Calculated properties

Task: estimate the r2SCAN+D3(BJ) result for ZrSnS4 [P3m1] (2/2 SL).
Answer: volume 23.0 A^3/atom